Computed values

HSE06 with spin–orbit coupling predicts that hole carriers in Sc$_{2}$(SeO$_{3}$)$_{3}$ (P6$_{3}$/m, #176) (remark: The holes are so heavy that they may hop rather than move in bands, which the calculation assumes) has a thermopower at 600 K for a doping level of 1e+18 cm⁻³ of 806 μV/K, a thermopower at 600 K for a doping level of 1e+19 cm⁻³ of 607 μV/K, a thermopower at 600 K for a doping level of 1e+20 cm⁻³ of 409 μV/K and a thermopower at 600 K for a doping level of 1e+21 cm⁻³ of 207 μV/K.
r²SCAN predicts that Ge$_{2}$B$_{2}$O$_{5}$ (P1, #1) (at a temperature of 300 K) has a median free path of the heat carriers of 49 nm, a median group velocity of heat-carrying phonons of 3.0 km/s and a κ-weighted median phonon relaxation time of 15 ps.